DFT results

HSE06+D3 predicts that CuZnAuSiTe4 in I-4, tetragonal has an average volume per atom of 26.6 A^3/atom.
Boltzmann equation in r2SCAN gives CuBe3AlO5 in R3m, rhombohedral (temperature: 300) an average lattice thermal conductivity at 300 K from the Boltzmann transport equation with r2SCAN of 85.51 W/m-K, a r2SCAN BTE phonon thermal conductivity κph in the direction of poorest heat conduction at 300 K of 31.49 W/m-K, a κL,max/κL,min at 300 K (r2SCAN, BTE) of 3.57, a r2SCAN BTE mode-averaged phonon linewidth normalized by frequency at 300 K of 0.57 % and a fraction of the phonon thermal conductivity carried by interband tunneling at 300 K (r2SCAN BTE) of 0.25 %.